DFT results

Task: estimate the DFT-PBEsol result for a dilute P impurity in ordered NiGe0.25Si1.75 (P-43m).
Answer: heat of solution of P 0.05 eV, heat of solution of P at saturation 0.29 eV, change of volume by one atom of P -1.8 Å³ and excess of the heat at saturation over that from the element 0.24 eV

Q: What does DFT (r2SCAN) give for Fe3Nb3Si2 (R-3m)?
A: The formation energy is -0.34 eV/atom.

Task: estimate the r²SCAN+rVV10 result for CsCl-type FNa.
Answer: magnetic moment 0.00 μB/atom

Task: estimate the r²SCAN+rVV10 result for ordered Hg0.75Cd0.25Te (P-43m).
Answer: calculated band gap 0.00 eV

Q: What does hybrid DFT (HSE06) give for pyrochlore Sc2Si2O7 (Fd-3m)?
A: The calculated least direct gap is 5.75 eV.

Task: estimate the DFT (r2SCAN) result for BeF4K2 (Pnma).
Answer: magnetic moment 0.00 μB/atom

Q: What does r²SCAN+rVV10 give for BiInSe3 (P321)?
A: The barrier to sliding is 0.60 meV/Å² and the barrier to sliding, at the harder gap if there are two is 0.64 meV/Å².

Q: What does DFT (r2SCAN) give for Hf2MgO5 (Cmcm)?
A: The bulk modulus is 161 GPa.

Task: estimate the DFT (r2SCAN) result for the (0001) surface of TiSi2N4 (P-3m1).
Answer: surface energy 0.06 J/m2

Task: estimate the DFT (r2SCAN) result for Ge2Tc4Th (Pnnm).
Answer: shear modulus 88 GPa and Young's modulus 231 GPa

Q: What does r²SCAN+rVV10 give for CsGaSe3 (P21/c)?
A: The mean surface energy of the equilibrium shape is 0.25 J/m², the share of the equilibrium shape on its main form of face is 46 %, the flatness of the equilibrium shape is 1.07, the elongation of the equilibrium shape is 2.43, the sphericity of the equilibrium shape is 0.84 and the formation energy of a 5 nm particle is -0.869 eV per atom.

Task: estimate the DFT (r2SCAN) result for O56Sc15Si15SnY (R-3c).
Answer: volume 9.4 Å³/atom

Task: estimate the r²SCANh result for Cu8OsSi3Se12 (P1).
Answer: formation energy -0.31 eV/atom

Q: What does DFT (r2SCAN) give for a (102) slab of BeH4Rb2 (Pnma)?
A: The surface energy is 0.29 J/m2.

Task: estimate the r²SCAN+rVV10 result for BrCu2FGa2La4Si2 (R3m).
Answer: density 5.91 g/cm³, energy above competing phases 29 meV/atom, cohesive energy 4.91 eV/atom and states at Fermi level 0.50 per eV per atom

Q: What does hybrid DFT (HSE06) give for CrGeO8Te (C2221)?
A: The calculated least direct gap is 3.50 eV and the calculated band gap with spin-orbit coupling is 3.43 eV.